| compound | symmetry | theory | remark | net magnetic moment μ [Bohr magnetons per atom] |
|---|---|---|---|---|
| La2SnO5 | Pnma | DFT (r2SCAN) | - | 0.00 |
| Ca3Ga3N5 | P-1 | DFT (r2SCAN) | - | 0.00 |
| pekovite (SrSi2B2O8) | - | DFT (r2SCAN) | - | 0.00 |
| Bi5Ru2O12 | No. 12 | DFT (r2SCAN) | - | 0.00 |
| CuHg2InSe4 | No. 8 | r²SCAN+rVV10 | - | 0.00 |
| CsLaZnTe3 | Cmcm | r²SCAN+rVV10 | - | 0.00 |
| Ir2In3 | P-3m1 | DFT (r2SCAN) | - | 0.00 |
| AuSbF6 | No. 2 | DFT (r2SCAN) | - | 0.00 |
| Li3Mg4Zn2 | P-3m1 | DFT (r2SCAN) | - | 0.00 |
| TiWCu | No. 129 | DFT (LDA) | - | 0.00 |
| Ba4P2O | No. 64 | DFT (r2SCAN) | - | 0.00 |
| Ba3La4O9 | R3 | PBE0 | - | 0.00 |
| Er2GeO5 | P21/c | DFT (r2SCAN) | 4f moments left out | 0.00 |
| Dy4Ni3Ir | No. 25 | DFT (r2SCAN) | 4f moments left out | 0.00 |
| Li2HgBi | No. 139 | r²SCAN+rVV10 | - | 0.00 |
| Pb(OH)Cl | Pnma | DFT (r2SCAN) | - | 0.00 |
| gadolinium oxyorthosilicate | No. 15 | DFT (r2SCAN) | - | 0.00 |
| CaTi2O4 | No. 63 | r²SCAN+rVV10 | - | 0.00 |
| CsAg(SeO4)2 | No. 12 | DFT (r2SCAN) | - | 0.00 |
| Be2SnSiP4 | No. 82 | hybrid DFT (HSE06) | - | 0.00 |
| Lu3Os3Ga8Sb | No. 221 | DFT (r2SCAN) | - | 0.00 |
| Na2LiBe2F7 | P-421m | r²SCAN+rVV10 | - | 0.00 |
| tin ditelluride | No. 164 | HSE06+D3 | - | 0.00 |
| Mg4CdTe5 | P3m1 | r²SCAN+rVV10 | - | 0.00 |